{"compound": "a-InGaZnO (In:Ga:Zn = 4:2:3)", "system": "O atom (bonded to 3 In and 1 Ga; 2.73 Å from the defect) at an O vacancy (charge +2; the missing O was bonded to 2 In and 2 Zn; nearest metals In at 2.2 Å, Zn at 2.3 Å, Zn at 2.4 Å, In at 2.5 Å and In at 3.4 Å)", "method": "DFT (r2SCAN)", "remark": "such values missed their lab check; a learned potential made the glass", "C_Q(¹⁷O) [MHz]": -3.18, "quadrupolar asymmetry": 0.28}
{"compound": "the reaction HCOOH* + O* → HCOO* + OH* on Mo(110) precovered with 10.7 O per nm²", "system": "1.12 nm² cell", "method": "r2SCAN+rVV10//rev-vdW-DF2", "remark": "not checked against measurements; the layer rearranges into a lower form than its reference; the layer has a lower arrangement that the search missed", "reaction energy with each species adsorbed separately [eV]": -0.64}
{"compound": "low-density amorphous structure of InGaZnO4 at 5.53 grams per cubic centimetre", "system": "O atom (bonded to 1 Ga and 2 Zn; 3.09 Å from the defect) at interstitial H (charge -1; as H on metal; nearest metals Ga at 1.7 Å, Zn at 1.8 Å, Zn at 2.1 Å, Zn at 3.3 Å and Ga at 3.7 Å)", "method": "LAK on r2SCAN geometries", "remark": "such values missed their lab check; a learned potential made the glass; usually not the lowest form at this charge; includes a lasting rearrangement of the glass", "C_Q(¹⁷O) [MHz]": 4.40}
{"compound": "layered hexagonal (held flat) AlN with Zn on 16.7% of the cation sites and V on 8.33% of the cation sites", "system": "stress-free, one quasi-random Al36Zn8V4N48 cell", "method": "r2SCAN+rVV10", "ECN of Al": 4.5, "mean bond length of aluminum atoms [angstrom]": 1.943, "ECN of Zn": 4.6, "mean bond length of zinc atoms [angstrom]": 2.052, "ECN of V": 4.2, "mean bond length of vanadium atoms [angstrom]": 1.884}
{"compound": "surface reaction Al(CH3CH(CH2)CH3)Cl(ads) → Al(CH3CH(CH2)CH3)(ads) + Cl(ads) on CoAl(110) with Al/Co termination", "method": "RPBE//rev-vdW-DF2", "activation energy from the adsorbed reactant [eV]": 0.17}
{"compound": "gas-phase reaction Sb(NEt2)3 + NH3 → Sb(NH2)(NEt2)2 + HNEt2", "method": "transition-state theory on ωB97M-V//PBE0-D3(BJ)", "remark": "not checked against measurements; the barrier from the reactants' complex may be much higher", "log10 of the pseudo-first-order rate constant in s⁻¹ at 100 Pa of co-reactant and 200 °C": -7.3, "log10 of the pseudo-first-order rate constant in s⁻¹ at 100 Pa of co-reactant and 300 °C": -5.7, "log10 of the pseudo-first-order rate constant in s⁻¹ at 100 Pa of co-reactant and 400 °C": -4.5}
{"compound": "4H-SiC", "space_group": "P63mc", "system": "interstitial H next to interstitial N, 4H polytype, charge +1, spin 1/2, about Cs symmetry, nucleus: Si with 4 C at 1.84 to 1.88 Å, 2.65 Å from the atom with the most spin, mean of 2 alike", "method": "hybrid DFT (HSE06)", "remark": "the isotropic part lacks core polarization", "²⁹Si A-tensor principal component of least magnitude [MHz]": -30.6, "median-magnitude eigenvalue of A(²⁹Si) [MHz]": -31.5, "²⁹Si principal hyperfine coupling constant of largest magnitude [MHz]": -70.4}
{"compound": "the reaction CH3N(CH2)CH3* → CH3N(CH)CH3* + H* on W(110)", "method": "harmonic transition-state theory on RPBE//rev-vdW-DF2", "log10 of the forward rate constant in s⁻¹ at 200 °C": 8.6, "log10 of the forward rate constant in s⁻¹ at 300 °C": 9.4, "log10 of the forward rate constant in s⁻¹ at 400 °C": 10.0, "base-10 logarithm of the per-site reverse rate constant in s⁻¹ at 300 °C and unit coverages": 4.3}
{"compound": "amorphous In-Ga-Zn oxide (In:Ga:Zn = 3:1:1)", "system": "O atom (neighbours In at 2.11 Å (which has 5 O), In at 2.14 Å (4 O), In at 2.18 Å (6 O); 3.23 Å from the defect) at an O vacancy (charge +1; the missing O was bonded to 4 In; nearest metals In at 1.9 Å, In at 2.1 Å, In at 2.3 Å, In at 2.8 Å and Zn at 3.8 Å)", "method": "HSE06 on r2SCAN geometries", "remark": "not checked against measurements; a learned potential made the glass; the structure isn't a minimum in HSE06; this form is never the stable one in HSE06", "¹⁷O a_iso [MHz]": -58.0, "principal value of A(¹⁷O) with the smallest magnitude [MHz]": -41.8, "principal value of A(¹⁷O) with the second-largest magnitude [MHz]": -42.1, "oxygen-17 principal hyperfine parameter A of largest magnitude [MHz]": -90.2}
{"compound": "third transition state in the aqueous cleavage of the Ge-Si bond of GeHF2-SiH3 (a cluster model of SiGe) by F⁻", "system": "3 further explicit waters, etchant at 1 mol/L, associative path; at this point: Ge-Si breaks", "method": "ωB97M-V/SMD//B3LYP-D4", "Ge-Si Wiberg bond order (bond to the leaving group)": 0.14, "partial charge on the central Ge from IAO population analysis [e]": 1.56, "IAO charge q(Si) of the leaving atom [e]": -0.27}
{"compound": "gaseous BMe3(OH2)⁺", "system": "doublet, cation of: aquatrimethylboron", "method": "ωB97X-D3(BJ)", "maximum C-B-O angle [°]": 111}
{"compound": "gaseous SbCl3(PH3)⁺", "system": "doublet, in loosely held pieces, cation of: trichloro(phosphine)antimony", "method": "ωB97X-D3(BJ)", "remark": "DFT may falsely share the charge between the ion's pieces", "Sb Hirshfeld charge [e]": 0.64, "minimum Hirshfeld charge on a single Cl atom [e]": -0.09, "most positive stockholder (Hirshfeld) charge of any Cl atom [e]": -0.03, "Hirshfeld atomic spin population of antimony": 0.01, "minimum Hirshfeld atomic spin population ρs(Cl)": 0.00, "max. Hirshfeld spin on any one Cl atom": 0.23}
{"compound": "Al(N(CH3)2)Br2 adsorbed on Al-terminated γ-TiAl(110)", "method": "detailed balance with unit sticking on rev-vdW-DF2", "remark": "this method missed its lab check on binding energies", "log10(kd/s⁻¹) for desorption at 200 °C": -7.6, "log10(kd/s⁻¹) for desorption at 300 °C": -3.1, "log10(kd/s⁻¹) for desorption at 400 °C": 0.0}
{"compound": "clean GaN(000-1)-(2×2) with Ga adatoms", "system": "neutral Mg atom on Ga's site, slab model with a 1.05 nm² lateral cell", "method": "rev-vdW-DF2//r2SCAN+rVV10", "remark": "r2SCAN+rVV10 missed its lab check; may include the trapping of the dopant's carrier; the polar slab has an unscreened field", "segregation energy from the sixth atomic layer to an adatom's place (negative if favourable) [eV]": -1.94, "segregation energy from the sixth atomic layer to the second atomic layer, negative if favourable [eV]": -1.18, "segregation energy from layer 6 to layer 4, negative if favorable [eV]": -0.09}
{"compound": "asymmetric 38.8° grain boundary (-8 -11 10)/(16 -5 -2) (Σ95) in L12 Al3Sc", "method": "RPBE", "remark": "not checked against measurements", "grain boundary formation energy [J m-2]": 0.98}
{"compound": "α-cristobalite SiO2(101) surface with a single-silanol density of 4.9 nm⁻²", "system": "reaction O-H* + HfCp(NMe2)3 → O-Hf(NMe2)3* + CpH (first ligand exchange), slab model with a 1.63 nm² lateral cell", "method": "HSE06-D3(BJ)//r2SCAN+rVV10", "remark": "r2SCAN+rVV10 missed its lab check on barriers; a higher saddle may lie on the way; other bonds change too", "reverse reaction barrier relative to the adsorbed product state [eV]": 1.34}
{"compound": "aqueous conversion of [Co(H2O)6]²⁺ (octahedral, quartet) to [Co(H2O)5]²⁺ (trigonal bipyramidal, quartet)", "system": "stoichiometry completed with H₂O(l)", "method": "r2SCAN-D4/SMD//B3LYP-D4 with no outer waters", "remark": "not checked against measurements", "standard Gibbs energy change (ΔG°, 25 °C) [kJ/mol]": 29.8}
{"compound": "the gas-phase reaction In(OEt) → In(OH) + C2H4", "method": "PBE0-D3(BJ)", "remark": "not checked against measurements", "enthalpy change of the reaction at 298 K [kJ/mol]": 66.6, "reaction entropy change at 298 K, 1 bar [J/(mol K)]": 145}
{"compound": "zinc blende gallium(III) arsenide", "system": "v_As-Si_Ga associate, net magnetization 0 μB (q = +2), 1 μB (q = +1), metastable geometry for q = +2", "method": "HISS", "remark": "one charge is never the lowest (negative U); the pair isn't bound at some charges; one vibration describes it poorly; such values missed their lab check", "dimensionless Huang–Rhys coupling constant S for the defect relaxing in charge state +2 from its charge +1 geometry": 100, "effective phonon energy ħΩ in charge state +2, along the +2/+1 configuration coordinate [meV]": 12, "dimensionless Huang–Rhys coupling constant S for the defect relaxing in charge state +1 from its charge +2 geometry": 24, "effective phonon energy ħΩ in charge state +1, along the +2/+1 configuration coordinate [meV]": 11, "FWHM at 0 K of the luminescence from electron capture by a centre of charge +2 [eV]": 0.09}
{"compound": "shorted parallel-plate capacitor made of (0001)-oriented WZ AlN and (001)-oriented, silicon-terminated CoSi2 electrodes", "system": "8 cation planes thick, fluorite-type CoSi2 strained to fit the film, abrupt single-domain model, planes counted from the interface that the polarization points away from", "method": "r2SCAN+rVV10", "remark": "not checked against measurements; an electrode reconstructed", "N(EF) in cation plane 7 [per eV per cation]": 0.0032, "N(EF) in cation plane 8 [per eV per cation]": 0.014}
{"compound": "bare Co(0001) slab", "system": "O atom (bonded to C, and to 3 Co of the surface) of intact adsorbed MeCHO, surface coverage 1.19 nm⁻²", "method": "RPBE ΔSCF on r2SCAN+rVV10 geometries", "EB(O 1s) (EF = 0, calibrated to one experimental line) [eV]": 531.44}
{"compound": "bare Ru(0001) slab", "system": "surface Ru atom (bonded to H and 9 Ru, and to C of the adsorbate; 0.1 Å above the adsorbate-free surface's top heavy atom) beside reacted Hf(MeCp)2Me(OMe) (split into C13H17HfO (on Ru) and CH3 (on Ru)), surface coverage 0.63 nm⁻²", "method": "RPBE ΔSCF on r2SCAN+rVV10 geometries", "remark": "its lab check passed, but had no case like this; other products may be lower", "EB(Ru 3d5/2) (EF = 0, calibrated to one experimental line) [eV]": 279.68, "Ru 3d5/2 relative binding energy (substrate line set to zero) [eV]": -0.32}
{"compound": "sigma 13 symmetric [001] tilt grain boundary on the (510) plane of face-centred cubic Rh", "method": "r2SCAN + Landauer transport", "remark": "this method missed its lab check", "resistance–area product (RA) [fΩ m²]": 0.334, "1 − T̄ (T̄ = mean electron transmission probability) [%]": 44.3, "G/A (Landauer) [×10¹⁵ S/m²]": 1.326}
{"compound": "the aqueous half-reaction [Fe(OH)(H2O)5]²⁺ + H⁺ + e⁻ ⇌ [Fe(H2O)6]²⁺", "method": "PBE0-D3(BJ)/SMD//B3LYP-D4 with 12 explicit outer waters", "remark": "the method's mean absolute error on like measurements is 0.19 V", "standard reduction potential vs. SHE [V]": 0.94}